When a Ga vacancy defect adjacent to substitutional Sn on the Ga site (Vac_{Ga}–Sn_{Ga}) in zinc-blende GaAs (charge 0, spin 1, about Cs symmetry, nucleus: As with 4 Ga at 2.45 to 2.48 Å, 4.1 Å from the atom with the most spin, mean of 2 alike) is calculated with r2SCAN on HSE06 geometries (remark: probably depends on the cell's size; the isotropic part lacks core polarization; in a test radical the isotropic part was over 25% off the all-electron value), the isotropic ⁷⁵As hyperfine coupling a is 9.88 MHz and the axial ⁷⁵As hyperfine coupling b (A∥ = a + 2b) is 9.26 MHz.